Computed values

Crystal  Symmetry  Case  Method  Result  observed
BiSbTe3  -  ultrathin sheet  BLYP  ionization energy 5.0 eV  -
zinc-blende HgSe  F-43m  -1.2% biaxial strain in the (111) plane  PBE0  computed band gap 0.0 eV  unstrained HgSe (F-43m): band gap = 0.0 eV (zero-gap material)
tetragonal Ca6SrGe  #123  -  SevenNet-0 (machine-learned potential)  lowest optical phonon at the zone centre (negative if imaginary) 13.49 cm⁻¹  -
orthorhombic VZrSi2  #47  on the lattice of TiVSi2  PBE  lowest optical phonon at the zone centre (negative if imaginary) -86.49 cm⁻¹  -